First-principles data

* RaCd₂Bi₂ (P3̄m1, trigonal): PET-MAD-S 1.6 (machine-learned potential) shear modulus (Hill average) 16.13 GPa, Young's modulus (Hill average) 43.01 GPa, elastic constant C11 76.86 GPa, elastic constant C12 24.98 GPa, elastic constant C13 28.16 GPa, elastic constant C33 70.99 GPa
* TiCd2 (P6/mmm): MACE-MPA-0 (machine-learned potential) volume 19.6 Å³ per atom
* CrB-type NiB, [010], [100] shear strain component = +4.5%: r2SCAN meta-GGA (remark: without LO-TO splitting) top optical phonon 796 cm⁻¹
* YFe2Ga2C (P4/mmm), -3% biaxial strain in the (001) plane: HSE06 hybrid DFT calculated band gap 0.00 eV
* LiICl₂ (P6₃/mmc, hexagonal): WC energy of formation -1.16 eV per atom
* Cs₂AuCl (Fm3̄m, cubic): r2SCAN meta-GGA calculated smallest direct gap 3.693 eV
* Pt₆AuSb (Fm3̄m, cubic): DFT-LDA energy of formation -0.09 eV per atom
* RhAsSe (Pmn2₁, orthorhombic): PBEsol+DMFT largest lasting moment of a d shell in the paramagnet 0.000 μB, largest instantaneous moment of a d shell 1.178 μB